{"formula": "complex of Ta_W and a nearby H adatom in unsupported monolayer 2H-WSe2", "xc": "hybrid DFT (HSE06)", "remark": "the same atoms are lower as another defect; a lower bound, as the guest's own compounds aren't counted; not checked against measurements", "neutral-state formation energy ΔHf (W-rich limit, Ta in equilibrium with bcc Ta and H with H2 gas) [eV]": -0.18, "neutral-state formation energy ΔHf (Se-rich limit, Ta in equilibrium with bcc Ta and H with H2 gas) [eV]": -2.13}
{"formula": "Mo vacancy in freestanding monolayer 2H-MoTe2", "xc": "r²SCAN+rVV10", "remark": "not checked against measurements", "E_f(q = 0), μ_Mo = μ(bcc Mo) [eV]": 3.90, "formation energy of the neutral defect under Mo-rich conditions [eV]": 3.90, "formation energy of the neutral defect under Te-rich conditions [eV]": 3.23}
{"formula": "Nb_W in free-standing monolayer 2H-WS2", "xc": "rev-vdW-DF2", "remark": "not checked against measurements", "E_f (q = 0) relative to bcc Nb and bcc W [eV]": -0.48}
{"formula": "Ag_S in free-standing monolayer 2H-MoS2", "xc": "hybrid DFT (HSE06)", "remark": "not checked against measurements", "formation energy when neutral (from fcc Ag and α-S) [eV]": 3.21}
{"formula": "As_Se defect in a free-standing 1T-ZrSe2 monolayer", "xc": "r²SCAN+rVV10", "remark": "depends on the cell's size; not checked against measurements", "neutral formation energy referenced to solid As and solid Se [eV]": 2.34}
{"formula": "H_ad on free-standing monolayer PdSe2 (pentagonal)", "xc": "rev-vdW-DF2", "remark": "not checked against measurements", "neutral-state formation energy with gaseous H2 as the reference phase [eV]": 1.00}
{"formula": "In_Se in free-standing monolayer 2H-MoSe2", "xc": "rev-vdW-DF2", "remark": "not checked against measurements", "neutral formation energy referenced to solid In and solid Se [eV]": 2.72}
{"formula": "In_Sn defect in a free-standing SnO monolayer", "xc": "r²SCAN+rVV10", "remark": "not checked against measurements", "neutral-defect formation energy with μ_In from solid In and μ_Sn from α-Sn [eV]": 0.69}
{"formula": "Mn on Zr's site in free-standing monolayer 1T-ZrS2", "xc": "r²SCAN+rVV10", "remark": "not checked against measurements", "formation energy when neutral (from α-Mn and hcp Zr) [eV]": 3.56}
{"formula": "Pd on Pt's site beside a vacancy of Se in free-standing monolayer 1T-PtSe2", "xc": "hybrid DFT (HSE06)", "remark": "a hybrid suits the metal reservoir poorly; not checked against measurements", "formation energy when neutral (from fcc Pd, fcc Pt and solid Se) [eV]": 2.39}
{"formula": "NH on S's site in free-standing monolayer 1T-HfS2", "xc": "r²SCAN+rVV10", "remark": "a lower bound, as the guest's own compounds aren't counted; not checked against measurements", "formation energy in the neutral charge state in the Hf-rich limit, with N and H referenced to gas-phase N2 and H2, respectively [eV]": -2.60, "formation energy in the neutral charge state in the S-rich limit, with N and H referenced to gas-phase N2 and H2, respectively [eV]": 0.01}
{"formula": "substrate-free 1L h-BN with one adsorbed Se atom", "xc": "hybrid DFT (HSE06)", "remark": "not checked against measurements", "energy of formation when neutral, from solid selenium [eV]": 2.15}